Calculations on silicon on the nitrogen site in Sr2H3NO6 (P-62m, No. 189) (dopant: Si, 16.7%) with mBEEF yield a M_tot per cell of 1 μ_B and a largest atomic spin magnetic moment of 0.055 μ_B.
With PBEsol, we obtain for a neutral Mo vacancy in CaMoO4 (I41/amd) (48-atom cell) a M_tot per cell of 6 μ_B and a largest atomic spin magnetic moment of 1.364 μ_B.
Calculations on a neutral titanium-on-zinc antisite defect in zinc hexafluorotitanate (ZnTiF6) (Fm-3m, No. 225) (32-atom simulation cell) with PBEsol yield a M_tot per cell of 2 μ_B and a largest atomic spin magnetic moment of 0.845 μ_B.
With optPBE-vdW, we obtain for Nb substituting for V in Rb2VAs2 (Ibam) (1 in 6) a M_tot per cell of 6 μ_B and a largest atomic spin magnetic moment of 1.389 μ_B.
With r2SCAN, we obtain for germanium on the bismuth site in Bi6TeO12 (R-3, No. 148) (dopant: Ge, 8.33%) a M_tot per cell of 1 μ_B and a largest atomic spin magnetic moment of 0.144 μ_B.
Calculations on silver on the strontium site (4-fold site) in strontium hafnate (SrHfO3) (Cmcm, No. 63) (substituted fraction x = 1/8) with r2SCAN yield a M_tot per cell of 1 μ_B and a largest atomic spin magnetic moment of 0.331 μ_B.
Calculations on sulfur on the fluorine site (3-fold site) in KCd2F5 (Immm, No. 71) (substituted fraction x = 1/20) with PBEsol yield a M_tot per cell of 1 μ_B and a largest atomic spin magnetic moment of 0.507 μ_B.
With PBEsol, we obtain for manganese on the copper site in stannite copper cadmium tin selenide (I-42m, No. 121) (dopant: Mn, 10%) (remark: doubtful: the moment doesn't fit the electron count, so bands are partly filled on this k-mesh) a M_tot per cell of 4.37 μ_B and a largest atomic spin magnetic moment of 3.997 μ_B.
With optPBE-vdW, we obtain for the neutral arsenic vacancy (site 3 of 5) in Al7P2As5 (Cm, No. 8) (42-atom simulation cell) a M_tot per cell of 0.997 μ_B and a largest atomic spin magnetic moment of 0.046 μ_B.
With r2SCAN, we obtain for tantalum on the copper site in stannite-type Cu2ZnSiTe4 (substituted fraction x = 1/10) (remark: doubtful: the moment doesn't fit the electron count, so bands are partly filled on this k-mesh) a M_tot per cell of 1.25 μ_B and a largest atomic spin magnetic moment of 0.671 μ_B.
Calculations on lithium on the tin site in α-PbO2-type tin dioxide (substituted fraction x = 1/16) with r2SCAN (remark: doubtful: the cell isn't fully relaxed) yield a M_tot per cell of 3 μ_B and a largest atomic spin magnetic moment of 0.752 μ_B.
With PBEsol, we obtain for a neutral He interstitial in ScNiF5 (C2/c) (28-atom cell) (remark: not the ground state) a M_tot per cell of 8 μ_B and a largest atomic spin magnetic moment of 1.687 μ_B.
Calculations on S substituting for O in K3FeO2 (P41212) (1 in 8) with TASK yield a M_tot per cell of 12 μ_B and a largest atomic spin magnetic moment of 3.025 μ_B.
Calculations on the neutral potassium vacancy (3-fold site) in KSbO3-type potassium bismuthate (60-atom simulation cell) with HISS yield a M_tot per cell of 1 μ_B and a largest atomic spin magnetic moment of 0.124 μ_B.
Calculations on tin on the manganese site in manganese aluminum (MnAl) (Pm-3m, No. 221) (substituted fraction x = 1/16) with HISS (remark: doubtful) yield a M_tot per cell of 56 μ_B.
Calculations on the neutral indium vacancy in InGaP2 (R-3m, No. 166) (32-atom simulation cell) with AM05 (remark: doubtful) yield a M_tot per cell of 0.409 μ_B and a largest atomic spin magnetic moment of 0.040 μ_B.
Calculations on I substituting for Se in Y2MnSe4 (I41/amd) (1 in 16) with r2SCAN+rVV10 (remark: doubtful: the moment doesn't fit the electron count, so bands are partly filled on this k-mesh) yield a M_tot per cell of 19.79 μ_B and a largest atomic spin magnetic moment of 4.470 μ_B.
Calculations on antimony on the sulfur site (3-fold site) in Cs2PbZn2S4 (C2/m, No. 12) (substituted fraction x = 1/12) with WC yield a M_tot per cell of 0.990 μ_B and a largest atomic spin magnetic moment of 0.220 μ_B.
With PBEsol+U+D3(BJ), we obtain for sulfur on the oxygen site (site 3 of 4) in K6CuSi2O8 (P-1, No. 2) (dopant: S, 12.5%) a M_tot per cell of 1 μ_B and a largest atomic spin magnetic moment of 0.513 μ_B.
With r2SCAN, we obtain for the neutral indium vacancy in Sc3In3Al2N8 (P3m1, No. 156) (32-atom simulation cell) a M_tot per cell of 3 μ_B and a largest atomic spin magnetic moment of 0.650 μ_B.
With LDA, we obtain for a neutral native chlorine interstitial in Cs2SeF2Cl4 (I4/mmm, No. 139) (36-atom simulation cell) a M_tot per cell of 1 μ_B and a largest atomic spin magnetic moment of 0.490 μ_B.
With PBEsol, we obtain for a neutral Pb vacancy (site 3 of 3) in Pb3SnS4 (P21/m) (32-atom cell) (remark: doubtful) a M_tot per cell of 0.204 μ_B and a largest atomic spin magnetic moment of 0.039 μ_B.
Calculations on arsenic on the sulfur site (site 3 of 5) in Mg3Cd3S5Te (Cm, No. 8) (substituted fraction x = 1/15) with r2SCAN (remark: doubtful) yield a M_tot per cell of 0.000 μ_B and a largest atomic spin magnetic moment of 0.177 μ_B.
With HSEsol, we obtain for a neutral Cr vacancy in CrRh7 (Fm-3m) (32-atom cell) (remark: doubtful) a M_tot per cell of 6.008 μ_B.
With r2SCAN+rVV10, we obtain for a neutral H interstitial in RbMgIrCl6 (P312) (27-atom cell) a M_tot per cell of 1 μ_B.
Calculations on selenium on the iodine site in Rb2MgCl2I2 (I4/mmm, No. 139) (substituted fraction x = 1/10) with optB88-vdW yield a M_tot per cell of 1 μ_B and a largest atomic spin magnetic moment of 0.798 μ_B.
With LDA, we obtain for scandium on the silver site in silver tetracyanoborate (AgBC4N4) (P-43m, No. 215) (substituted fraction x = 1/4) a M_tot per cell of 2 μ_B and a largest atomic spin magnetic moment of 0.767 μ_B.
Calculations on Zn substituting for Cr in MgCr2Te4 (I41/amd) (1 in 8) with r2SCAN (remark: doubtful: the moment doesn't fit the electron count, so bands are partly filled on this k-mesh) yield a M_tot per cell of 20.47 μ_B and a largest atomic spin magnetic moment of 3.268 μ_B.
Calculations on the neutral fluorine vacancy in BSF (P21/m, No. 11) (24-atom simulation cell) with optB86b-vdW+SOC yield a M_tot per cell of 0.999 μ_B, a largest atomic spin magnetic moment of 0.377 μ_B and a largest absolute orbital contribution to an atom's magnetic moment of 0.000 μ_B.
Calculations on iridium on the silicon site in orthorhombic silicon diselenide (substituted fraction x = 1/12) with PBEsol yield a M_tot per cell of 1 μ_B and a largest atomic spin magnetic moment of 0.385 μ_B.
With PBEsol, we obtain for the neutral potassium vacancy in KYO2 (P63/mmc, No. 194) (32-atom simulation cell) a M_tot per cell of 1 μ_B and a largest atomic spin magnetic moment of 0.079 μ_B.
Calculations on the neutral zirconium vacancy in ordered ReO3-type FeZrF6 (32-atom simulation cell) with HSE12s yield a M_tot per cell of 20 μ_B and a largest atomic spin magnetic moment of 4.438 μ_B.